The band of the Si-O stretch of O bonded to Hf and Si (mixed with the antisymmetric Hf-O stretch of O bonded to Hf and Si; the lower in wavenumber of 2 such; one mode per cell) at the reacting site after the step (O)2HfCl2* + H2O → (O)2HfCl(OH)* + HCl (earlier: HfCl4 binds at O-H and loses Cl as HCl, then the grafted group loses Cl as HCl to another O-H) on amorphous SiO2 with 4.1 OH per nm² (1.5 nm² cell) was studied in rev-vdW-DF2 (remark: such values missed their lab check in r2SCAN+rVV10; one small patch, and a learned potential made the glass; the product may have lower forms), where its harmonic wavenumber equals 995 cm-1.